DFT results

Formula & Space group & Theory & Harmonic average of the effective mass of holes over crystal directions [m_e] & Polycrystalline shear modulus in the Voigt-Reuss-Hill approximation [GPa] & Hill Young's modulus EH [GPa] & Poisson's ratio νH in the Hill approximation \\
\hline
GaY2Sc3N6 & No. 187 & GGA-PBEsol & 0.346 & 55.59 & 148.6 & 0.337 \\